Calculated properties

r2SCAN meta-GGA run on ZrAuAl (F-43m) (remark: doubtful) finished: κl,avg (300 K) = 20.39 W m-1 K-1, Tr(κL)/3 at 300 K with zero isotopic mass variance = 20.62 W m-1 K-1
PET-MAD-S 1.6 (machine-learned potential) run on lanthanum fluoroselenide (P6_3/mmc) finished: κl,avg (300 K) = 4.403 W m-1 K-1, in-plane (⊥ c) lattice thermal conductivity at 300 K = 4.637 W m-1 K-1, c-axis lattice thermal conductivity at 300 K = 3.936 W m-1 K-1, Tr(κL)/3 at 300 K with zero isotopic mass variance = 4.495 W m-1 K-1